Simulation summary

At the hybrid DFT (HSE06) level, BeSiAsP in No. 9 shows a calculated band gap of 1.7 eV.
According to DFT (r2SCAN), VMoF6 in C2/m (remark: the magnetic order is undecided) has a highest magnetic moment on any atom of 1.64 μ_B and a spontaneous magnetization of 0.00 T.